{"compound": "Au₇Cu", "space_group": "Fmmm", "method": "r²SCAN", "lowest optical phonon at the zone centre (negative if imaginary) [cm⁻¹]": 34.40}